Computed values

r²SCAN run on Mg2Si (space group Pnma), interstitial F (remark: with the framework broken) finished: binding energy of one added F atom = 4.09 eV
r²SCAN run on Sc4BiSe2 (space group Cmcm) finished: net moment = 0.00 μB/atom
r²SCAN run on ScZr2N2 (001) (space group Immm) finished: surface energy = 2.04 J/m2
the study of a defect (r²SCAN+rVV10, against HSE06's band edges) run on sulphotsumoite (Bi3Te2S), Cd_i finished: defect's formation energy in mid-gap, under the growth that favours it = 1.08 eV, interstitial's formation energy in mid-gap, from its element = 0.25 eV